Relaxed structures from a DFT study of interstitial C near the interface of nitrided SiO2 on the polar faces of 4H-SiC

They can include metastable forms and reference structures, such as a clean host or a free molecule. Learned potentials proposed many of the starting structures, and made any amorphous part.

A periodic cell (C84H3N13O62Si122, charge -1, net moment 1 μB), relaxed in r2SCAN:
284
Lattice="11.0972 0 0 -0.4268 11.089 0 -0.4669 -0.38 26.8402" pbc="T T T"
C 7.995 0.71 0.533
C 2.04 2.067 0.698
C 6.353 6.52 0.735
C 3.299 7.293 0.677
C 0.221 7.955 0.668
C 10.142 2.948 0.781
C 1.229 5.063 0.843
N 5.417 9.571 0.842
N 5.019 1.388 0.902
N 8.386 8.791 0.864
N 2.462 10.258 0.918
N 10.555 10.979 0.876
N 7.107 3.615 0.954
N 4.208 4.29 0.954
N 9.263 5.829 0.982
Si 7.114 10.011 1.24
Si 1.589 0.332 1.347
Si 9.742 1.143 1.296
Si 6.692 1.912 1.343
Si 5.043 7.856 1.262
Si 2.008 8.558 1.315
Si 10.057 9.295 1.278
Si 4.152 10.768 1.342
Si 3.772 2.596 1.352
Si 0.778 3.339 1.413
Si 8.788 4.143 1.419
Si 5.855 4.783 1.426
Si 2.958 5.519 1.413
Si -0.145 6.255 1.448
Si 8.061 7.081 1.386
C 1.591 0.387 3.229
C 9.698 1.143 3.194
C 6.724 1.865 3.229
C 3.726 2.597 3.246
C 5.014 7.774 3.17
C 2.01 8.503 3.204
C 10.137 9.245 3.184
C 7.141 10.034 3.162
C 4.158 10.746 3.221
C 0.761 3.338 3.275
C 8.843 4.094 3.282
C 5.869 4.833 3.289
C 2.898 5.566 3.275
C -0.105 6.289 3.292
C 7.993 7.059 3.256
Si 6.718 8.302 3.845
Si 3.74 9.015 3.828
Si 8.848 10.497 3.824
Si 6.291 0.147 3.863
Si 3.3 0.874 3.88
Si 0.314 1.611 3.878
Si 8.422 2.359 3.881
Si 5.439 3.095 3.893
Si 2.466 3.834 3.906
Si 10.561 4.562 3.906
Si 7.571 5.334 3.914
Si 4.596 6.068 3.895
Si 1.606 6.789 3.885
Si 9.703 7.542 3.883
Si 0.735 9.747 3.85
C 3.761 9.017 5.71
C 0.741 9.742 5.736
C 8.844 10.493 5.717
C 6.294 0.147 5.759
C 3.302 0.876 5.774
C 0.314 1.612 5.769
C 8.428 2.355 5.773
C 5.443 3.098 5.78
C 2.459 3.839 5.788
C 10.561 4.565 5.775
C 7.571 5.327 5.794
C 4.592 6.069 5.783
C 1.604 6.795 5.763
C 9.701 7.538 5.758
C 6.719 8.286 5.752
Si 2.066 8.531 6.34
Si 1.59 0.368 6.394
Si 9.705 1.11 6.393
Si 6.723 1.864 6.407
Si 3.736 2.603 6.408
Si 0.746 3.342 6.411
Si 8.85 4.086 6.403
Si 5.864 4.829 6.417
Si 2.882 5.572 6.412
Si -0.119 6.299 6.378
Si 8.002 7.054 6.413
Si 5.019 7.793 6.402
Si 10.117 9.267 6.368
Si 7.146 10.006 6.392
Si 4.163 10.735 6.394
C -0.129 6.317 8.235
C 2.119 8.547 8.171
C 10.11 9.257 8.234
C 1.588 0.364 8.278
C 9.709 1.093 8.276
C 6.722 1.868 8.295
C 3.737 2.607 8.287
C 0.743 3.353 8.294
C 8.843 4.088 8.276
C 5.856 4.824 8.305
C 2.879 5.571 8.295
C 8.001 7.043 8.309
C 5.025 7.783 8.292
C 7.143 10.001 8.284
C 4.165 10.742 8.288
Si 0.405 8.073 8.743
Si 8.001 0.63 8.93
Si 5.013 1.373 8.929
Si 2.032 2.083 8.889
Si 10.106 2.83 8.871
Si 7.142 3.595 8.931
Si 4.145 4.334 8.945
Si 1.154 5.138 8.914
Si 9.296 5.809 8.933
Si 6.294 6.551 8.939
Si 3.306 7.295 8.931
Si 8.43 8.776 8.928
Si 5.436 9.505 8.935
Si 2.449 10.236 8.928
Si -0.528 10.933 8.95
C 0.742 8.207 10.415
C 10.086 2.82 10.727
C 7.986 0.639 10.836
C 5.011 1.39 10.826
C 2.034 2.063 10.755
C 7.122 3.582 10.828
C 1.144 5.117 10.791
C 9.231 5.73 10.84
C 6.309 6.533 10.836
C 3.392 7.257 10.847
C 8.334 8.799 10.828
C 5.41 9.499 10.842
C 2.511 10.296 10.848
C -0.125 -0.138 10.874
C 4.14 4.33 10.855
Si 0.73 3.329 11.18
Si 6.698 1.876 11.444
Si 8.836 4.023 11.443
Si 8.006 7.039 11.435
C -0.212 7.844 11.394
Si 2.156 8.54 11.405
Si 1.597 0.363 11.493
Si 9.707 1.134 11.46
Si 3.701 2.6 11.456
Si 5.863 4.821 11.474
Si 2.847 5.562 11.488
Si 5.045 7.747 11.488
Si 7.086 10.016 11.462
Si 4.173 10.765 11.461
Si 9.947 9.326 11.626
Si -0.222 6.101 11.676
C 0.715 3.314 12.912
C 6.668 1.88 13.321
C 8.003 7.059 13.312
C 1.95 8.471 13.327
C 9.706 1.171 13.374
C 3.681 2.603 13.37
C 8.884 4.032 13.373
C 5.9 4.832 13.398
C 2.823 5.496 13.438
C 4.976 7.724 13.415
C 7.091 10.02 13.368
C 4.13 10.714 13.358
C 1.588 0.397 13.486
C 10.045 9.36 13.527
C -0.167 6.153 13.606
Si 0.357 1.805 13.918
Si 8.382 2.359 13.944
Si 2.206 3.719 13.903
Si 7.662 5.327 13.934
Si 3.672 8.976 13.91
Si 6.233 0.161 13.965
Si 3.319 0.88 14.002
Si 5.408 3.128 13.989
Si -0.392 4.319 14.002
Si 9.668 7.577 14.004
Si 6.697 8.266 13.982
Si 8.764 10.579 14.032
Si 4.55 5.969 14.053
Si 1.556 6.713 14.089
Si 0.703 9.736 14.067
C 0.743 3.22 15.24
H 6.715 8.247 15.465
O 3.487 8.933 15.54
O 3.596 0.973 15.638
O 8.338 2.228 15.592
O 7.955 5.448 15.557
N 6.256 0.429 15.714
O 4.558 5.704 15.704
N 9.494 7.767 15.721
O 8.484 10.777 15.66
N 5.338 3.114 15.758
N 0.747 9.416 15.827
N 1.649 6.793 15.882
Si 7.861 0.803 16.231
Si 5.008 1.478 16.298
H 0.747 3.169 16.329
Si 2.144 8.437 16.298
Si 8.991 6.304 16.459
Si 4.994 4.51 16.733
O 10.364 5.433 16.748
Si -0.609 8.768 16.713
Si 0.622 6.256 17.188
O 6.107 5.168 17.732
O 0.048 7.685 17.749
O 7.851 0.937 17.812
O 3.894 3.956 17.841
O 8.227 6.744 17.789
O 2.611 8.455 17.829
O 9.778 9.694 17.84
O 4.862 1.529 17.919
Si 6.867 6.338 18.54
O 1.179 5.659 18.619
O 5.959 7.675 18.708
O 0.286 0.666 18.841
Si 3.983 2.618 18.763
O 2.504 2.024 19.018
Si 10.012 10.483 19.22
Si 7.607 0.403 19.302
Si 2.472 8.87 19.366
O 6.026 10.345 19.353
O 2.081 10.441 19.402
Si 1.721 0.757 19.593
O 9.002 -0.222 19.781
Si 5.536 8.837 19.756
O 7.421 5.799 19.957
Si 0.686 6.388 20.02
O 3.947 8.781 20.014
O 10.143 6.219 20.115
O 1.434 7.851 20.099
O 7.404 1.738 20.187
O 4.649 2.839 20.214
O -0.386 9.815 20.564
Si 8.806 5.531 20.756
O 8.93 3.903 20.893
O 1.402 0.873 21.193
O 6.23 8.443 21.158
Si 7.923 2.72 21.374
O 1.196 5.659 21.383
Si 5.131 2.628 21.738
Si 0.204 10.669 21.835
O 6.551 3.391 21.94
O 5.43 1.081 22.144
O 8.583 6.173 22.213
O 7.591 10.438 22.154
O 8.669 1.843 22.518
Si 6.607 9.215 22.509
O 3.972 3.126 22.733
O 10.522 0.025 22.79
O 1.266 9.899 22.79
Si 8.97 0.327 23.009
Si 1.294 5.792 22.985
O 5.31 9.82 23.25
O 2.35 6.932 23.426
Si 5.279 0.25 23.527
O 1.83 4.385 23.544
Si 7.736 6.628 23.489
O 7.345 8.183 23.466
O 6.403 5.72 23.643
O -0.099 6.139 23.714
O 3.717 0.233 23.857
Si 3.183 3.669 24.024
Si 2.039 10.36 24.147
O 8.612 0.003 24.57
O 4.597 7.324 24.668
O 6.141 0.885 24.764
O 4.208 4.685 24.755
Si 5.303 5.868 24.81
O 8.639 6.536 24.805
Si 2.999 7.528 24.774
O 2.584 9.064 24.918
O 2.652 2.537 25.049
O 1.507 0.135 25.108
Si 10.133 6.054 25.082
O -0.047 2.16 25.189
O 8.278 2.369 25.332
O 9.992 4.469 25.432
Si 7.6 0.873 25.511
Si 1.429 1.657 25.669
Si 9.743 2.914 25.807
O 2.54 6.7 26.098
O -0.274 7.151 26.095
O 6.139 5.864 26.184
H 0.81 4.686 26.593

A periodic cell (C84H3N13O62Si122, charge -2), relaxed in r2SCAN:
284
Lattice="11.0972 0 0 -0.4268 11.089 0 -0.4669 -0.38 26.8402" pbc="T T T"
C 7.976 0.712 0.538
C 2.021 2.077 0.697
C 3.28 7.3 0.691
C 0.2 7.962 0.678
C 10.122 2.951 0.788
C 6.333 6.525 0.751
N 4.998 1.389 0.91
C 1.208 5.074 0.852
N 8.359 8.795 0.867
N 5.395 9.575 0.853
N 2.439 10.263 0.923
N 10.532 10.985 0.876
N 7.089 3.618 0.96
N 4.188 4.296 0.959
N 9.244 5.837 0.993
Si 1.567 0.342 1.349
Si 9.721 1.146 1.309
Si 5.021 7.862 1.284
Si 1.986 8.564 1.331
Si 10.03 9.301 1.286
Si 7.091 10.014 1.256
Si 6.672 1.914 1.353
Si 3.752 2.601 1.363
Si 0.757 3.349 1.421
Si 8.77 4.149 1.433
Si 5.836 4.786 1.437
Si 2.938 5.525 1.426
Si 8.041 7.087 1.406
Si 4.129 10.769 1.359
Si -0.166 6.265 1.467
C 1.566 0.407 3.219
C 9.672 1.147 3.203
C 6.701 1.866 3.236
C 3.705 2.601 3.25
C 4.99 7.778 3.187
C 1.98 8.514 3.218
C 10.104 9.254 3.181
C 7.116 10.039 3.175
C 4.132 10.744 3.236
C 0.738 3.352 3.279
C 8.826 4.101 3.291
C 5.852 4.836 3.296
C 2.879 5.573 3.283
C -0.125 6.304 3.308
C 7.975 7.068 3.273
Si 0.692 9.773 3.841
Si 8.822 10.501 3.848
Si 6.264 0.148 3.881
Si 3.274 0.877 3.889
Si 0.287 1.626 3.882
Si 8.398 2.366 3.892
Si 5.418 3.098 3.903
Si 2.446 3.838 3.916
Si 10.542 4.579 3.926
Si 7.553 5.34 3.927
Si 4.58 6.069 3.908
Si 1.589 6.795 3.91
Si 9.687 7.557 3.909
Si 6.693 8.306 3.867
Si 3.709 9.013 3.859
C 3.713 8.998 5.748
C 0.672 9.796 5.694
C 8.81 10.498 5.746
C 6.258 0.143 5.772
C 3.274 0.874 5.775
C 0.279 1.641 5.763
C 8.399 2.367 5.777
C 5.425 3.096 5.785
C 2.444 3.838 5.789
C 10.546 4.593 5.794
C 7.558 5.334 5.801
C 4.587 6.058 5.785
C 1.6 6.798 5.789
C 9.69 7.557 5.786
C 6.69 8.286 5.767
Si 1.951 8.579 6.335
Si 1.552 0.4 6.397
Si 9.675 1.126 6.396
Si 6.697 1.86 6.418
Si 3.719 2.594 6.415
Si 0.729 3.362 6.42
Si 8.837 4.098 6.412
Si 5.856 4.823 6.431
Si 2.891 5.563 6.429
Si -0.116 6.332 6.421
Si 7.987 7.061 6.427
Si 4.989 7.773 6.429
Si 10.1 9.284 6.427
Si 7.108 10.005 6.417
Si 4.12 10.718 6.414
C 1.674 8.883 8.061
C 1.525 0.489 8.264
C 9.666 1.129 8.271
C 6.698 1.854 8.303
C 3.744 2.558 8.286
C 0.735 3.4 8.296
C 8.84 4.1 8.28
C 5.877 4.797 8.317
C 2.952 5.452 8.287
C -0.104 6.336 8.279
C 8.018 7.042 8.313
C 5.07 7.719 8.307
C 10.027 9.299 8.31
C 7.074 9.993 8.306
C 4.117 10.695 8.299
Si -0.142 -0.086 8.929
Si 7.971 0.62 8.932
Si 4.993 1.323 8.938
Si 2.012 2.135 8.89
Si 10.105 2.857 8.869
Si 7.151 3.578 8.939
Si 1.208 5.157 8.913
Si 9.31 5.818 8.934
Si 8.376 8.792 8.947
Si 2.359 10.324 8.909
Si 4.182 4.247 8.954
Si 6.34 6.52 8.953
Si 0.282 8.063 8.952
Si 5.373 9.454 8.963
Si 3.532 7.016 9.131
C 2.238 8.115 9.191
C 10.098 2.84 10.722
C -0.121 -0.089 10.845
C 7.985 0.623 10.834
C 5.003 1.335 10.833
C 2.04 2.089 10.753
C 7.157 3.577 10.836
C 1.198 5.125 10.78
C 9.297 5.79 10.839
C 8.389 8.782 10.845
C 2.402 10.303 10.838
C 4.18 4.263 10.87
C 6.334 6.515 10.856
C 0.184 8.036 10.887
C 5.395 9.451 10.867
C 3.455 7.094 11.033
Si 2.042 8.432 11.08
Si 0.743 3.355 11.166
Si 9.708 1.144 11.436
Si 6.7 1.856 11.44
Si 8.88 4.063 11.439
Si 8.025 7.039 11.448
Si 1.581 0.404 11.506
Si 3.713 2.56 11.467
Si 5.885 4.799 11.486
Si -0.104 6.304 11.495
Si 10.097 9.289 11.498
Si 7.101 9.988 11.461
Si 4.111 10.703 11.456
Si 2.892 5.464 11.572
Si 5.06 7.705 11.575
C 0.741 3.323 12.896
C 9.72 1.17 13.342
C 6.683 1.872 13.317
C 8.018 7.052 13.323
C 1.981 8.461 13.347
C 3.691 2.584 13.387
C 8.908 4.046 13.365
C 5.915 4.818 13.412
C 10.106 9.318 13.413
C 7.113 10.006 13.358
C 4.13 10.695 13.355
C 1.583 0.409 13.504
C 2.84 5.455 13.5
C -0.116 6.245 13.461
C 5.015 7.716 13.487
Si 6.245 0.143 13.944
Si 0.355 1.825 13.909
Si 8.406 2.356 13.924
Si 2.215 3.71 13.931
Si -0.365 4.38 13.912
Si 7.674 5.325 13.933
Si 3.665 8.957 13.915
Si 3.327 0.862 14.009
Si 5.421 3.112 13.99
Si 9.698 7.579 13.961
Si 6.729 8.264 14.016
Si 0.746 9.708 14.037
Si 8.809 10.553 13.957
Si 4.57 5.958 14.083
Si 1.59 6.749 14.062
C 0.721 3.272 15.219
H 6.801 8.277 15.497
O 3.627 0.952 15.647
O 8.375 2.2 15.573
O 7.962 5.442 15.559
O 3.515 8.948 15.564
O 8.551 10.747 15.6
N 6.294 0.4 15.701
O 4.596 5.689 15.737
N 9.526 7.765 15.686
N 5.371 3.089 15.766
N 0.746 9.431 15.826
N 1.644 6.793 15.876
Si 7.913 0.76 16.188
Si 5.046 1.449 16.293
H 0.695 3.239 16.308
Si 2.147 8.442 16.268
Si 9.003 6.314 16.438
Si 5.027 4.482 16.74
O 10.368 5.438 16.738
Si -0.598 8.77 16.698
Si 0.627 6.263 17.177
O 7.914 0.881 17.776
O 3.92 3.932 17.845
O 6.139 5.134 17.751
O 8.236 6.758 17.768
O 0.034 7.682 17.75
O 2.588 8.443 17.817
O 9.763 9.68 17.834
O 4.896 1.503 17.921
Si 6.884 6.335 18.523
O 1.173 5.659 18.617
O 5.961 7.662 18.691
O 0.284 0.649 18.829
Si 3.998 2.587 18.75
O 2.512 2 18.99
Si 10.01 10.466 19.209
Si 7.625 0.387 19.268
Si 2.471 8.86 19.347
O 6.037 10.334 19.325
O 2.084 10.431 19.404
Si 1.72 0.744 19.576
Si 5.539 8.83 19.73
O 9.008 -0.233 19.793
O 7.434 5.819 19.952
Si 0.687 6.39 20.014
O 3.951 8.776 19.989
O 7.408 1.731 20.144
O 10.143 6.225 20.124
O 1.44 7.847 20.102
O 4.633 2.806 20.218
O -0.384 9.806 20.559
Si 8.809 5.525 20.751
O 8.929 3.894 20.863
O 6.224 8.443 21.139
O 1.396 0.872 21.177
Si 7.921 2.709 21.338
O 1.188 5.663 21.384
Si 5.131 2.616 21.735
Si 0.199 10.671 21.825
O 6.551 3.384 21.908
O 5.439 1.073 22.147
O 8.578 6.133 22.224
O 7.583 10.43 22.154
O 8.657 1.836 22.493
Si 6.598 9.206 22.495
O 3.986 3.122 22.743
O 10.514 0.028 22.777
O 1.257 9.906 22.789
Si 8.96 0.326 23.001
Si 1.286 5.793 22.986
O 5.302 9.809 23.244
O 2.335 6.936 23.434
O 7.336 8.166 23.442
Si 5.276 0.24 23.527
O 1.833 4.384 23.531
Si 7.728 6.612 23.489
O 6.394 5.71 23.657
O -0.105 6.13 23.725
O 3.713 0.233 23.849
Si 3.182 3.668 24.025
Si 2.03 10.367 24.146
O 8.606 0.008 24.565
O 4.584 7.325 24.661
O 6.134 0.872 24.766
O 4.197 4.688 24.763
Si 5.292 5.872 24.821
O 8.632 6.544 24.805
Si 2.988 7.533 24.78
O 2.574 9.07 24.916
O 2.641 2.538 25.044
O 1.498 0.145 25.104
Si 10.122 6.056 25.093
O -0.062 2.167 25.191
O 8.265 2.366 25.331
O 9.969 4.471 25.439
Si 7.592 0.868 25.517
Si 1.415 1.665 25.673
Si 9.726 2.915 25.817
O 2.532 6.711 26.106
O -0.289 7.154 26.103
O 6.121 5.88 26.195
H 0.789 4.702 26.603

A periodic cell (C84H3N13O62Si122, charge +1, net moment 1 μB), relaxed in r2SCAN:
284
Lattice="11.0972 0 0 -0.4268 11.089 0 -0.4669 -0.38 26.8402" pbc="T T T"
C 8 0.703 0.536
C 2.039 2.059 0.703
C 6.362 6.509 0.728
C 3.301 7.286 0.669
C 0.221 7.948 0.67
C 10.143 2.939 0.786
C 1.231 5.055 0.846
N 5.425 9.568 0.843
N 5.024 1.385 0.897
N 8.391 8.787 0.878
N 2.465 10.252 0.925
N 10.556 10.971 0.89
N 7.113 3.607 0.963
N 4.213 4.282 0.954
N 9.264 5.82 0.991
Si 5.052 7.847 1.232
Si 7.121 10.011 1.235
Si 1.59 0.326 1.34
Si 9.741 1.136 1.294
Si 6.698 1.903 1.335
Si 3.773 2.588 1.337
Si 2.009 8.552 1.303
Si 10.061 9.29 1.279
Si 4.159 10.767 1.321
Si 0.776 3.33 1.41
Si 8.793 4.133 1.417
Si 5.861 4.775 1.417
Si 2.964 5.509 1.395
Si -0.146 6.246 1.439
Si 8.066 7.074 1.384
C 1.591 0.38 3.237
C 9.697 1.133 3.206
C 6.725 1.858 3.232
C 3.73 2.588 3.241
C 5.027 7.76 3.151
C 2.016 8.495 3.212
C 10.142 9.239 3.203
C 7.146 10.028 3.175
C 4.165 10.747 3.207
C 0.757 3.334 3.282
C 8.847 4.087 3.291
C 5.874 4.824 3.289
C 2.904 5.552 3.267
C -0.109 6.284 3.293
C 8.003 7.053 3.265
Si 1.605 6.762 3.848
Si 6.725 8.294 3.834
Si 3.769 9.014 3.775
Si 0.735 9.745 3.847
Si 8.853 10.488 3.838
Si 6.294 0.143 3.858
Si 3.303 0.867 3.865
Si 0.309 1.607 3.872
Si 8.421 2.354 3.878
Si 5.441 3.087 3.883
Si 2.468 3.818 3.891
Si 10.561 4.562 3.911
Si 7.573 5.327 3.908
Si 4.602 6.059 3.876
Si 9.709 7.537 3.89
C 1.606 6.75 5.742
C 3.811 9.017 5.658
C 6.289 0.14 5.772
C 3.301 0.867 5.769
C 0.305 1.609 5.77
C 8.422 2.353 5.778
C 5.442 3.09 5.779
C 2.458 3.815 5.779
C 10.561 4.582 5.802
C 7.571 5.324 5.796
C 4.595 6.056 5.777
C 9.709 7.538 5.787
C 6.727 8.277 5.752
C 0.763 9.729 5.774
C 8.855 10.477 5.756
Si 2.119 8.491 6.135
Si 1.593 0.386 6.388
Si 9.695 1.112 6.39
Si 6.717 1.86 6.406
Si 3.739 2.589 6.398
Si 0.74 3.341 6.401
Si 8.844 4.086 6.4
Si 5.867 4.816 6.41
Si 2.897 5.528 6.389
Si -0.111 6.319 6.408
Si 8 7.046 6.408
Si 5.037 7.773 6.378
Si 10.134 9.25 6.414
Si 7.137 9.997 6.396
Si 4.152 10.73 6.383
C 2.388 8.17 7.921
C 1.53 0.474 8.273
C 9.669 1.117 8.277
C 6.699 1.859 8.302
C 3.735 2.574 8.285
C 0.716 3.377 8.288
C 8.827 4.092 8.278
C 5.857 4.809 8.306
C 2.898 5.45 8.282
C -0.12 6.343 8.308
C 8 7.044 8.312
C 5.052 7.754 8.289
C 10.055 9.288 8.322
C 7.087 10.001 8.298
C 4.098 10.711 8.303
C 1.617 8.868 8.724
Si 7.97 0.631 8.939
Si 4.999 1.357 8.939
Si 2.01 2.15 8.894
Si 10.083 2.846 8.875
Si 7.133 3.586 8.94
Si 1.159 5.106 8.913
Si 9.267 5.795 8.945
Si 6.311 6.523 8.946
Si -0.149 -0.075 8.953
Si 4.169 4.265 8.953
Si 3.445 7.071 8.95
Si 8.355 8.787 8.952
Si 5.389 9.487 8.956
Si 0.058 8.015 9.133
Si 2.383 10.494 9.053
C 10.072 2.839 10.727
C 7.97 0.635 10.839
C 4.98 1.366 10.839
C 2.026 2.088 10.76
C 7.126 3.595 10.836
C 1.145 5.117 10.774
C 6.263 6.543 10.842
C 3.26 7.263 10.83
C 8.381 8.787 10.849
C -0.127 -0.094 10.863
C 4.139 4.323 10.862
C 9.252 5.796 10.85
C 5.386 9.487 10.855
C 2.406 10.278 10.925
C 0.191 8.002 10.983
Si 0.711 3.345 11.18
Si 9.687 1.151 11.459
Si 6.686 1.875 11.457
Si 3.691 2.602 11.481
Si 8.847 4.061 11.459
Si 5.855 4.819 11.493
Si 2.829 5.533 11.507
Si 7.972 7.05 11.458
Si 4.971 7.752 11.5
Si 1.951 8.501 11.483
Si 10.065 9.301 11.543
Si 7.092 10.006 11.476
Si 4.136 10.74 11.502
Si 1.556 0.427 11.552
Si -0.158 6.253 11.561
C 0.711 3.333 12.904
C 6.665 1.887 13.325
C 7.982 7.063 13.32
C 9.704 1.177 13.357
C 3.672 2.613 13.387
C 8.883 4.053 13.377
C 5.89 4.835 13.405
C 2.811 5.506 13.439
C 4.948 7.723 13.416
C 1.953 8.487 13.371
C 10.083 9.328 13.433
C 7.088 10.015 13.362
C 4.123 10.718 13.38
C 1.57 0.427 13.525
C -0.15 6.244 13.492
Si 0.335 1.844 13.934
Si 2.196 3.737 13.913
Si -0.395 4.38 13.947
Si 7.647 5.335 13.948
Si 3.666 8.985 13.942
Si 6.239 0.167 13.978
Si 3.317 0.894 14.036
Si 8.384 2.365 13.95
Si 5.406 3.133 14.01
Si 9.655 7.589 13.993
Si 6.677 8.267 13.988
Si 8.778 10.565 13.984
Si 4.537 5.965 14.07
Si 1.554 6.735 14.106
Si 0.702 9.747 14.096
C 0.72 3.298 15.227
H 6.676 8.254 15.468
O 8.367 2.204 15.588
O 7.942 5.46 15.559
O 3.476 8.942 15.563
O 8.527 10.752 15.613
N 6.283 0.421 15.716
O 3.62 0.978 15.658
O 4.54 5.69 15.708
N 9.485 7.785 15.698
N 5.359 3.114 15.767
N 0.73 9.427 15.836
N 1.631 6.8 15.878
Si 7.902 0.77 16.229
Si 5.04 1.477 16.321
H 0.711 3.269 16.316
Si 2.129 8.441 16.32
Si 8.977 6.324 16.46
O 10.353 5.45 16.709
Si -0.631 8.782 16.724
Si 5 4.508 16.753
Si 0.608 6.258 17.195
O 6.117 5.18 17.724
O 0.029 7.688 17.739
O 7.898 0.886 17.804
O 3.902 3.943 17.846
O 8.22 6.773 17.782
O 2.596 8.431 17.841
O 9.753 9.7 17.844
O 4.897 1.531 17.934
Si 6.867 6.35 18.549
O 1.165 5.656 18.612
O 5.951 7.677 18.709
O 0.286 0.656 18.838
Si 3.991 2.607 18.778
O 2.513 2.003 18.996
Si 10.011 10.48 19.235
Si 7.616 0.391 19.309
O 6.027 10.342 19.35
Si 2.469 8.86 19.382
O 2.079 10.429 19.39
Si 1.723 0.746 19.589
O 9.005 -0.23 19.808
Si 5.535 8.837 19.764
O 7.431 5.8 19.952
Si 0.686 6.374 20.032
O 3.946 8.777 20.02
O 10.145 6.212 20.114
O 1.43 7.836 20.103
O 7.407 1.74 20.167
O 4.64 2.834 20.229
O -0.376 9.805 20.565
Si 8.81 5.522 20.759
O 8.934 3.896 20.886
O 1.412 0.863 21.189
O 6.232 8.439 21.16
Si 7.927 2.713 21.366
O 1.202 5.641 21.387
Si 5.137 2.621 21.75
Si 0.211 10.663 21.837
O 6.556 3.384 21.936
O 5.435 1.072 22.15
O 8.586 6.161 22.217
O 7.587 10.432 22.165
O 8.669 1.835 22.512
Si 6.606 9.207 22.516
O 10.528 0.021 22.788
O 3.985 3.119 22.753
O 1.271 9.892 22.794
Si 8.976 0.322 23.005
Si 1.306 5.78 22.988
O 5.306 9.807 23.258
O 2.372 6.916 23.426
Si 5.279 0.239 23.529
Si 7.735 6.62 23.488
O 7.344 8.174 23.472
O 1.833 4.374 23.558
O 6.399 5.715 23.644
O -0.085 6.14 23.721
O 3.719 0.228 23.872
Si 3.19 3.662 24.036
Si 2.042 10.35 24.151
O 8.628 0.006 24.574
O 4.603 7.315 24.722
O 6.142 0.872 24.772
O 4.208 4.679 24.779
Si 5.31 5.855 24.817
O 8.639 6.524 24.806
Si 3.003 7.519 24.776
O 2.582 9.053 24.927
O 1.51 0.122 25.122
O 2.657 2.532 25.068
Si 10.134 6.051 25.075
O -0.048 2.151 25.195
O 8.274 2.371 25.342
O 10.001 4.468 25.448
Si 7.605 0.869 25.499
Si 1.43 1.647 25.663
Si 9.743 2.91 25.801
O 2.516 6.694 26.101
O -0.283 7.147 26.105
O 6.164 5.834 26.188
H 0.803 4.675 26.596
